formula	system	functional	remark	result
clean TiN(100) surface	reaction [C5H7O2]* + Mo(MeCp)(CO)2(NO) → [C5H7O2]Mo(MeCp)(CO)(NO)* + CO (Mo(MeCp)(CO)2(NO) = dicarbonyl(methylcyclopentadienyl)(nitrosyl)molybdenum) at a full inhibitor layer of acetylacetone (enol) (bound by Hacac → C5H7O2* + ½ H2; 3.4 per nm²), 1.78 nm² cell	rev-vdW-DF2//r2SCAN+rVV10	not checked against measurements; from a constrained structure, not a true saddle	transition-state energy (relative to the separated reactants) 3.68 eV
OH-terminated amorphous Al2O3 (7.2 OH nm⁻²)	reaction O-H* + Mo(NMe2)4 → O-Mo(NMe2)3* + HNMe2 (Mo(NMe2)4 = tetrakis(dimethylamido)molybdenum) at a full inhibitor layer of aniline (bound by aniline + OH* → C6H6N* + H2O; 4.5 per nm²), less one molecule per cell,, 1.11 nm² cell	optB88-vdW//r2SCAN+rVV10	not checked against measurements; from a constrained structure, not a true saddle; one patch of a glass that a learned potential made; the slab has a lower form	transition-state energy (relative to the separated reactants) 4.35 eV; activation barrier (from the adsorbed state) 5.29 eV; shift of the transition-state energy by the inhibitor (inhibited less uninhibited surface, each at its best site) 5.59 eV